First-principles data

When gaseous SnMe3(CH2Ph) is calculated with PBE0-D3(BJ), the smallest Sn-C interatomic distance, central atom to ligand is 2.146 angstrom, the longest Sn–C coordination distance at the Sn center is 2.177 angstrom, the q_IAO of the central Sn is 1.18 e and the QTAIM charge on the central Sn is 1.60 e.
When gaseous Sn(MeCp)2 is calculated with PBE0-D3(BJ), the smallest Sn-C interatomic distance, central atom to ligand is 2.573 angstrom, the longest Sn–C coordination distance at the Sn center is 2.837 angstrom, the q_IAO of the central Sn is 0.74 e and the QTAIM charge on the central Sn is 1.01 e.
We ran PBE0-D3(BJ) on gaseous SnMe3(CH2tBu) and found that its smallest Sn-C interatomic distance, central atom to ligand is 2.151 angstrom, its longest Sn–C coordination distance at the Sn center is 2.166 angstrom, its q_IAO of the central Sn is 1.15 e and its QTAIM charge on the central Sn is 1.59 e.
We ran PBE0-D3(BJ) on gaseous SnMe3(NEtMe) and found that its smallest Sn-C interatomic distance, central atom to ligand is 2.142 angstrom, its longest Sn–C coordination distance at the Sn center is 2.152 angstrom, its central-atom-to-ligand Sn-N distance is 2.056 angstrom, its q_IAO of the central Sn is 1.26 e and its QTAIM charge on the central Sn is 1.74 e.
When gaseous SnMe2(CF3)⁻ (singlet, anion of: dimethyl(trifluoromethyl)tin) is calculated with ωB97X-D3(BJ), the center-to-ligand d_min(Sn–C) is 2.215 angstrom, the maximum centre-to-ligand Sn–C distance is 2.294 angstrom, the minimum C-Sn-C angle is 91 deg and the max. bond angle C-Sn-C is 94 deg.
We ran ωB97X-D3(BJ) on gaseous SnMe3Br⁻ (doublet, anion of: bromotrimethyltin) and found that its center-to-ligand d_min(Sn–C) is 2.170 angstrom, its maximum centre-to-ligand Sn–C distance is 2.237 angstrom, its Sn–Br distance is 2.892 angstrom, its smallest ∠(Br–Sn–C) is 92 deg, its maximum Br-Sn-C angle is 162 deg and its minimum C-Sn-C angle is 99 deg.
We ran ωB97X-D3(BJ) on gaseous SnMe3Ph⁺ (doublet, cation of: trimethyl(phenyl)tin) and found that its center-to-ligand d_min(Sn–C) is 2.109 angstrom, its maximum centre-to-ligand Sn–C distance is 2.294 angstrom, its minimum C-Sn-C angle is 100 deg and its max. bond angle C-Sn-C is 117 deg.
When gaseous SnMe3(tBu) (name: (tert-butyl)trimethyltin) is calculated with ωB97X-D3(BJ), the center-to-ligand d_min(Sn–C) is 2.137 angstrom, the maximum centre-to-ligand Sn–C distance is 2.154 angstrom, the minimum C-Sn-C angle is 109 deg and the max. bond angle C-Sn-C is 110 deg.
We ran ωB97X-D3(BJ) on gaseous Sn(allyl)Cl3 (name: (allyl)trichlorotin) and found that its center-to-ligand d_min(Sn–C) is 2.122 angstrom, its maximum centre-to-ligand Sn–C distance is 3.812 angstrom, its central atom–ligand distance d(Sn–Cl) is 2.299 angstrom, its θ(Cl–Sn–Cl) is 107 deg, its smallest Cl-Sn-allyl angle is 95 degrees and its largest Cl-Sn-allyl angle is 138 degrees.
We ran ωB97X-D3(BJ) on gaseous Sn(vinyl)4⁺ (doublet, cation of: tetravinyltin) and found that its center-to-ligand d_min(Sn–C) is 2.078 angstrom, its maximum centre-to-ligand Sn–C distance is 2.203 angstrom, its minimum C-Sn-C angle is 76 deg and its max. bond angle C-Sn-C is 119 deg.
We ran ωB97X-D3(BJ) on gaseous SnMe3(NCO)⁻ (doublet, anion of: (isocyanato)trimethyltin) and found that its center-to-ligand d_min(Sn–C) is 2.167 angstrom, its maximum centre-to-ligand Sn–C distance is 2.256 angstrom, its Sn–N distance is 2.371 angstrom, its minimum C-Sn-C angle is 98 deg, its max. bond angle C-Sn-C is 103 deg and its smallest ∠(C–Sn–N) is 90 deg.
When gaseous SnMe3(CH2tBu)⁺ (doublet, cation of: trimethyl(neopentyl)tin) is calculated with ωB97X-D3(BJ), the center-to-ligand d_min(Sn–C) is 2.108 angstrom, the maximum centre-to-ligand Sn–C distance is 2.474 angstrom, the minimum C-Sn-C angle is 93 deg and the max. bond angle C-Sn-C is 118 deg.